Simulation summary

[BLYP] ordered Ta0.5Nb0.5PbS2 [P-6m2, hexagonal], 1/1 superlattice (remark: doubtful: it includes the strain energy of another functional's geometry): formation energy = -0.82 eV/atom
[PET-OMat-S (machine-learned potential)] LiMgBi [P4/nmm]: mean atomic volume = 23.5 A^3/atom
[r2SCAN+SOC] PbGeSe2Te, two-dimensional (2D) nanosheet, 2L, parallel, top-layer Se over bottom-layer Pb (remark: doubtful): electron work function = 5.92 eV
[PBE+D3(BJ)] NaCuIn2I8 [P3m1], 1 + 1 superlattice: mass density = 5.582 g cm⁻³, nearest-neighbor distance averaged over all atoms = 3.012 angstrom, lattice parameter a = 4.168 angstrom, lattice constant c = 26.33 angstrom, mean separation ⟨d⟩ between sodium and its 6 closest neighbors = 3.118 angstrom, mean separation ⟨d⟩ between copper and its 6 closest neighbors = 2.829 angstrom
[PBE] TaV [Cmme], 2 + 2 superlattice: mass density = 12.03 g cm⁻³, nearest-neighbor distance averaged over all atoms = 2.585 angstrom, lattice parameter a = 3.223 angstrom, unit cell dimension b = 4.587 angstrom, lattice constant c = 8.658 angstrom, mean separation ⟨d⟩ between vanadium and its 8 closest neighbors = 2.694 angstrom
[PBE] IrCo [R-3m, rhombohedral], 1/1 superlattice (remark: not the ground state): mass density = 16.12 g cm⁻³, nearest-neighbor distance averaged over all atoms = 2.605 angstrom, lattice parameter a = 2.666 angstrom, lattice constant c = 12.61 angstrom, mean separation ⟨d⟩ between iridium and its 12 closest neighbors = 2.635 angstrom, mean separation ⟨d⟩ between cobalt and its 12 closest neighbors = 2.635 angstrom
[PBE] Ni2CoFe2 [Cm, monoclinic]: magnetic moment per atom = 1.63 μB/atom
[r2SCAN+D3(BJ)] ordered In0.5Ga0.5S, two-dimensional (2D) nanosheet, two stacked monolayers, same orientation, sulfur over hollow sites: interlayer binding energy of the bilayer = 0.254 J/m2
[PBEsol] GaAlCO [R3m, rhombohedral], 4/4 superlattice: calculated electronic band gap = 0.00 eV
[rVV10] Mo2W [Fmmm, orthorhombic]: electronic density of states near the Fermi level (within about 0.4 eV) = 0.594 states/eV per atom
[PW91] Ca4AsPO [I4mm], 1 + 1 superlattice: mh* (harmonic average over directions) = 0.378 m₀
[PBE+D3(BJ)] CdCl2, sheet, two layers, parallel, Cl over Cd: calculated electronic band gap = 3.75 eV
[PBE] PtPdSi2 [P2_1/m, monoclinic], 1/1 superlattice (remark: doubtful: it includes the strain energy of another functional's geometry): formation energy = -0.58 eV/atom
[PBE] ordered InSb0.5As0.5 [P3m1, trigonal], 2/2 superlattice: mean atomic volume = 33.0 A^3/atom
[SCAN] K2SeBr3Cl3 [R-3m], 2 + 2 superlattice (remark: doubtful): mh* (harmonic average over directions) = 1.452 m₀
[PBEsol] ordered MnAlSi0.5Ge0.5 [P4mm, tetragonal], 1/1 superlattice: electronic density of states near the Fermi level (within about 0.4 eV) = 0.541 states/eV per atom, spin polarization around the Fermi energy = -43.74 %, maximum spin magnetic moment on a single atom = 1.684 Bohr magnetons